Simulation summary

α-AlF3(01-12) with one extra AlF3 formula unit, reaction Al* + 3 F* + NH3(g) → AlF3(NH3)(g) at the added Al atom (originally bonded to 5 F), 1.92 nm² cell; ωB97M-V//r2SCAN+rVV10 (remark: not checked against measurements); total reaction energy per atom removed 1.52 eV